DFT results

[DFT (r2SCAN)] Si (#227), interstitial arsenic atom at the Frank partial dislocation bounding an extrinsic stacking fault, Burgers vector 1/3⟨111⟩, line along ⟨110⟩, fault plane (111), core structure: 5/7 ring, with every atom fourfold, one defect per 15.4 Å of line: distance from As to its nearest atom (in the bulk, charge 0) = 2.26 Å, Löwdin charge of As (in the bulk, charge 0) = -0.04 e, Hirshfeld moment of As (in the bulk, charge 0) = 0.35 μB, relaxation volume (in the bulk, charge 0) = 19.9 Å³
[DFT (r2SCAN)] SiC (P63mc), As on Si's site at the Si core of the Frank partial of vacancy type, 4H polytype, Burgers vector 1/4[0001], line along ⟨11-20⟩, fault plane (0001), lowest core structure found, one defect per 12.3 Å of line: distance from As to its nearest atom (in the bulk, charge +1) = 1.92 Å, Löwdin charge of As (in the bulk, charge +1) = 1.20 e
[DFT (r2SCAN)] GaP (F-43m), As on Ga's site at the Ga core of the 30° Shockley partial, Burgers vector 1/6⟨112⟩, line along ⟨110⟩, glide plane (111), core structure: glide set, with its core atoms paired along the line, one defect per 15.4 Å of line: distance from As to its nearest atom (in the bulk, charge +1) = 2.44 Å, Löwdin charge of As (in the bulk, charge +1) = 0.32 e, Hirshfeld moment of As (in the bulk, charge +1) = 0.10 μB